When slip by 1/2[1-11] on (110) in MoSi2 (space group I4/mmm) (between atomic planes 2.20 Å apart, under 3% compressive strain along the plane's normal, counting the work against that constant stress) is calculated with r2SCAN meta-GGA (remark: not checked against measurements), the unstable SFE with out-of-plane relaxation only is 2767 mJ/m², the u_max/u_slip on the γ-line, with relaxation only perpendicular to the slip plane is 0.25 and the theoretical shear strength from the maximum slope of the γ-surface slip path, with relaxation only perpendicular to the slip plane is 38.27 GPa.
When Sn substituting for Hf in monoclinic HfO₂ (space group #14) (global-minimum configuration found for each charge state) is calculated with HSE06 hybrid DFT (remark: the supercell may bias an open shell's anisotropy; not checked against measurements), the sensitivity of the defect formation energy to biaxial tensile strain in the (001) plane, charge state +1, electron chemical potential at the VBM is 14 meV/% and the linear coefficient of E_f(ε) for uniaxial stress in the [100] direction, ε > 0 in tension, charge state +1, εF at the VBM is 4 meV/%.
When the reaction O-H* + O-AlMe2* → (O)2AlMe* + CH4 (later ligand exchange; following O-H* + AlMe3 → O-AlMe2* + CH4; the grafted Al is bonded to one O and one OH of the surface) on amorphous InGaZnO₄ with 6.9 OH/nm² (1.16 nm² surface cell) is calculated with r²SCAN+rVV10 (remark: one patch of a glass that a learned potential made), the ΔE_ZPE of activation is -0.07 eV and the ΔZPE of reaction (to separated products) is -0.01 eV.
We ran transition-state theory on rev-vdW-DF2//r²SCAN+rVV10 on the reaction O-[C3H9Si]* + Hf(NMe2)4 → O-Hf(NMe2)3* + [C3H9Si]NMe2 (Hf(NMe2)4 = tetrakis(dimethylamido)hafnium) at a full inhibitor layer of (dimethylamino)trimethylsilane (bound by SiMe3(NMe2) + H* → SiC3H9* + C2H7N; 2.0 per nm²) on β-Si₃N₄(0001) with mixed OH/NH termination (6.0 and 6.0 groups per nm², respectively) (1.50 nm² periodic slab, gas held at 10 Pa) (remark: not checked against measurements; from a constrained structure, not a true saddle; the slab has a lower form; with estimated vibrations) and found that its log10(net TOF / s⁻¹) at 150 °C, without competing reactions is -28.4, its log10(net TOF / s⁻¹) at 250 °C, without competing reactions is -23.5 and its log10(net TOF / s⁻¹) at 350 °C, without competing reactions is -20.2.
When a B atom (bonded to 2 Cl, and to 2 Cu of the surface) of intact adsorbed BCl2 on bare Cu(111) (coverage 1.14 per nm²) is calculated with r²SCAN ΔSCF on r²SCAN+rVV10 geometries (remark: its lab check passed, but had no case like this), the binding energy of the B 1s photoemission line (zero at the Fermi level, calibrated using one measured line) is 190.17 eV.
When the reaction [C2H3O2]* + MoO2Cl2 → Cl* + [C2H3O2]MoO2Cl at a full inhibitor layer of acetic acid (bound by AcOH + OH* → C2H3O2* + H2O; 0.7 per nm²) on methylated amorphous SiO₂ with 2.8 Si-CH₃/nm² and 1.4 OH/nm² (model of SiOCH) (1.45 nm² periodic slab, gas held at 10 Pa) is calculated with transition-state theory on r²SCAN+rVV10 (remark: not checked against measurements; an unconfirmed saddle; one patch of a glass that a learned potential made; the slab may have a lower form; with estimated vibrations), the log10(net TOF / s⁻¹) at 250 °C, without competing reactions is -8.4, the log10(net TOF / s⁻¹) at 400 °C, without competing reactions is -6.6 and the log10(net TOF / s⁻¹) at 550 °C, without competing reactions is -5.4.
When a pair of neutral Ar and Mn atoms in vacuum (lowest state found, a positive value means Mn is the positive end of the dipole) is calculated with scalar-relativistic r²SCAN, the net electric dipole at a pair distance of 3 Å is -1.35 D, the net electric dipole at a pair distance of 3.25 Å is -0.89 D and the net electric dipole at a pair distance of 3.5 Å is -0.55 D.
We ran B2GP-PLYP-D3(BJ)//ωB97X-D3(BJ) on the electron-induced ion-pair dissociation of gaseous Si(GeH₃)Cl₃ into GeH₃⁺ and SiCl₃⁻ (remark: not checked against measurements) and found that its 0 K thermochemical threshold energy is 8.24 eV.
We ran HSE06 on r²SCAN geometries on an O atom (bonded to 3 In and 1 Zn at 2.09 to 2.28 Å) in In-Ga-Zn oxide (amorphous, 5:1:6 metal atomic ratio) (undefected host, quenched structure no. 3) (remark: such values missed their lab check; a learned potential made the glass) and found that its ¹⁷O NMR quadrupolar coupling parameter C_Q is -1.18 MHz.
When Be-substituted rocksalt MgO (1 Be_Mg per 16-f.u. cell) ((001) film clamped to the lattice of NbN, space group Cm, pseudocubic axes a ≤ b) is calculated with DFT-LDA (remark: the same calculation in PBEsol on the r2SCAN+rVV10 structure missed its lab check), the optical relative permittivity parallel to a is 3.25, the ion-clamped dielectric constant along b is 3.25 and the high-frequency dielectric constant along c is 3.10.
We ran r²SCAN+rVV10 on the 8-cation-layer α-Al₂O₃(01-12) slab (corundum, R-3c) in vacuum (indexed on a 4.8 × 4.8 × 13.0 Å cell, 2×2 cell, bare, doped with 1 Y for Al per 97 Å² cell, dopants in the middle layers) (remark: not checked against measurements) and found that its effective coordination number averaged over Y sites is 5.4, its average Y–ligand distance in the first coordination shell is 2.137 Å, its ⟨q_Bader⟩ of Y is 2.18 e and its mean Δ(bond vector) far from dopants is 0.02 Å.
We ran r²SCAN-D4//ωB97X-D3(BJ) on the product complex of the gas-phase protolysis Rh(C2H4)2Cp + N2H4 → Rh(NH2NH)(C2H4)2 + CpH (spin-zero state) (remark: not checked against measurements) and found that its enthalpy relative to the separated reactants at 298 K is 38.1 kJ mol⁻¹.
When single Cu atom on suspended single-layer 1T-HfSe₂ with one V_Se in the top face (adsorbed from below) is calculated with r²SCAN+rVV10 (remark: this method missed its lab check), the atom height above the monolayer mid-plane is -0.97 Å.
We ran ωB97M-V/C-PCM//B3LYP-D4 on Si–C bond cleavage in Si(CH₂SiH₃)(OH)₂-CH₂SiH₃ (SiC or SiCO cluster model) via acid hydrolysis with H₃O⁺ in water (extra explicit H2O: 3, etchant: 1 mol/L, pathway: direct, no adduct) (remark: this method missed its lab check; a lower path may exist; probably too high, as the hydronium must stay beside the bond) and found that its free energy of activation ΔG_act (25 °C, max. rise from reactants or any prior minimum) is 153.7 kJ mol⁻¹ and its log₁₀(k_TST/s⁻¹) per bond (25 °C, [etchant] = 1 M) is -14.1.
When an O atom (bonded to 4 Zn; 3.17 Å from the defect) at an O vacancy (charge +2; the missing O was bonded to 1 In and 3 Zn; nearest metals In at 2.1 Å, Zn at 2.3 Å, Zn at 2.7 Å, Zn at 3.1 Å and Zn at 3.2 Å) in amorphous indium-zinc oxide (1:3 In:Zn) is calculated with HSE06 on r²SCAN geometries (remark: such values missed their lab check; a learned potential made the glass; the sign means little, as η is near 1), the ¹⁷O NMR quadrupolar coupling parameter C_Q is -2.45 MHz.
When the reaction MoOF4 → MoOF4* (between the inhibitors) at a full inhibitor layer of butanethiol (bound by BuSH → C4H9S* + ½ H2; 5.9 per nm²), less one molecule per cell, on clean Mo(110) (1.54 nm² periodic slab, gas held at 10 Pa) is calculated with transition-state theory on r²SCAN+rVV10 (remark: not checked against measurements; from a constrained structure, not a true saddle; the adsorbed precursor is ionized, so this holds only at about one per cell; the inhibitors move aside, over an unknown barrier; the top may be a constrained point on the way into the layer; with estimated vibrations), the log10 of the pre-exponential factor for the reaction from the adsorbed state in s⁻¹ at 400 °C is 12.2 and the log10 of the forward rate constant from the adsorbed state (s⁻¹) at 400 °C is 9.4.